hexagonal tungsten trioxide (P6/mmm), Ag(W) center, 1 in every 6 substituted
functional: PBEsol
remark: doubtful: the moment doesn't fit the electron count, so bands are partly filled on this k-mesh
total spin magnetic moment of the cell: 0.683 Bohr magnetons
maximum local spin moment: 0.062 Bohr magnetons

Al5P4Sb (I-4), neutral Al(Sb) center, supercell of 40 atoms
functional: HSE06
calculated largest Eg near the Fermi energy: 0.747 eV
calculated energy gap between occupied and unoccupied states: 0.747 eV
total spin magnetic moment of the cell: 2 Bohr magnetons
maximum local spin moment: 0.377 Bohr magnetons

VW2GeSi5 (I4mm), Ta(V) center, 1 in every 4 substituted
functional: optB86b-vdW
remark: doubtful: it includes the strain energy of another functional's geometry
energy of substitution: 0.2 eV

Ta2RuPt (I4/mmm), Mo(Ru) center, 1 in every 8 substituted
functional: PBEsol
energy of substitution: 1.1 eV

MnIr2Ni6 (P-1), (001) surface, 10.8 Å film
functional: HSE06
remark: not the ground state; doubtful: it includes the strain energy of another functional's geometry
surface energy γ: 1.9 J m-2

magnesium cyanamide, (11-20) thin film, ~8 Å thick, outermost Mg replaced by Ba
functional: LDA
CBM depth below vacuum: 1.1 eV

KLi2AsBr6 (R-3), (11-20) face, 13.4-Å-thick slab
functional: HSEsol
calculated band gap Eg: 3.6 eV

Hf2Au3 (P4/nmm), (001) face, 14.9-Å-thick slab
functional: r²SCAN
average distance from each atom to its closest neighbor: 2.843 Å
film thickness t from the outermost nuclear positions: 12.98 Å
shortest interatomic distance: 2.803 Å